{"compound": "gaseous SnMe3(Me-amd)", "system": "name: (N,N'-dimethylacetamidinato)trimethyltin", "method": "ωB97X-D3(BJ)", "Hirshfeld charge on the Sn atom [e]": 0.56, "least positive Hirshfeld charge on one methyl ligand [e]": -0.15, "most positive Hirshfeld charge on one methyl ligand [e]": -0.12, "Hirshfeld charge on the N,N'-dimethylacetamidinato ligand [e]": -0.17}
{"compound": "Si₂N₂O on (001)-oriented Si", "system": "Si atom (bonded to 1 H at 1.43 Å, 1 O at 1.67 Å and 2 N at 1.71 to 1.75 Å; 3.4 Å into the amorphous Si2N2O from the interface) in a stack", "method": "HSE06 ΔSCF", "remark": "atoms' shifts narrowly missed their lab check; one small model of the interface; the frozen core made Si's shifts 12% too large in test molecules; includes this model's interface dipole", "core-level Si 2p binding-energy shift (relative to the mean line inside the Si) [eV]": 2.41}
{"compound": "(100)-oriented Si slab with a 2×1 reconstruction and every dimer atom singly terminated by F", "system": "one impact of a neutral 15 eV Ar atom, incident along the normal, aimed at a point 0.1 Å from the highest Si atom, on a line that passes 0.59 Å from F 1.5 Å above the top and 0.10 Å from Si at the top, slab at 0 K, depths below the host's highest atom, negative above it", "method": "r2SCAN molecular dynamics", "remark": "one trajectory, not a mean", "gain in potential energy (at 1.3 fs) [eV]": -0.01, "gain in potential energy (at 8.9 fs) [eV]": 0.12, "gain in potential energy (at 16.7 fs) [eV]": 1.61, "gain in potential energy (at 23.7 fs) [eV]": 5.20, "gain in potential energy (at 25.8 fs) [eV]": 5.45, "gain in potential energy (at 40.1 fs) [eV]": 2.30}
{"compound": "bare Mo(110) surface", "system": "ordered monolayer of the carboxylic acid C12H24O2 (R-COOH → RCOO* + ½ H2, R = undecyl), 4.09 × 10¹⁴ molecules/cm², 2 per cell", "method": "rev-vdW-DF2", "remark": "not checked against measurements; a carboxylate has bent over, and binds through its carbon too", "reaction energy per molecule (from the uncoated surface and the gas, negative if favourable) [eV]": -3.15, "reaction energy per area (from the uncoated surface and the gas, negative if favourable) [eV/nm²]": -12.9}
{"compound": "amorphous In-Ga-Zn oxide (In:Ga:Zn = 10:1:1)", "system": "In atom (bonded to 5 O; 3.69 Å from the defect) at an O vacancy (charge +2; the missing O was bonded to 3 In; nearest metals In at 1.9 Å, In at 2.2 Å, In at 2.6 Å, In at 3.5 Å and In at 3.7 Å)", "method": "HSE06 on r2SCAN geometries", "remark": "such values missed their lab check, which had only other elements; a learned potential made the glass; the structure isn't a minimum in HSE06; includes a lasting rearrangement of the glass", "quadrupole coupling C_Q of ¹¹⁵In [MHz]": -232}
{"compound": "alpha-quartz silica", "system": "selenium at the oxygen position, spin state with total moment 1 μB for defect charge -1 and 0 μB for defect charge -2, metastable form of the defect at charge -2", "method": "HSE06", "remark": "one charge is never the lowest (negative U); it has rearranged away from the named sites; one vibration describes it poorly; such values missed their lab check", "Huang Rhys factor (charge -1, from the geometry of charge -2)": 160, "effective phonon energy (charge -1, along the -1/-2 configuration coordinate) [meV]": 18, "Huang Rhys factor (charge -2, from the geometry of charge -1)": 72, "effective phonon energy (charge -2, along the -1/-2 configuration coordinate) [meV]": 21, "emission width at 0 K (hole capture at charge -2) [eV]": 0.51}
{"compound": "amorphous InGaZnO₄ with a low mass density of 4.75 g cm⁻³", "system": "Zn atom (bonded to 4 O at 1.92 to 2.04 Å), defect-free, melt-quenched sample 4", "method": "r²SCAN", "remark": "such values missed their lab check; a learned potential made the glass", "quadrupole coupling C_Q of ⁶⁷Zn [MHz]": 28.2, "field-gradient asymmetry η": 0.47}
{"compound": "amorphous HfO2 with 6.7 OH per nm²", "system": "bis(cyclopentadienyl)dimethylhafnium adsorbed on a full inhibitor layer of acetic acid (bound by AcOH + OH* → C2H3O2* + H2O; 6.7 per nm²), 1.19 nm² cell", "method": "transition-state theory on HSE06-D3(BJ)//r2SCAN+rVV10", "remark": "not checked against measurements; one patch of a glass that a learned potential made; with estimated vibrations", "Arrhenius activation energy of molecular desorption (250 °C) [eV]": 0.72, "log10 of the rate constant of molecular desorption in s⁻¹ (150 °C)": 9.2, "log10 of the rate constant of molecular desorption in s⁻¹ (250 °C)": 10.9, "log10 of the rate constant of molecular desorption in s⁻¹ (350 °C)": 12.0}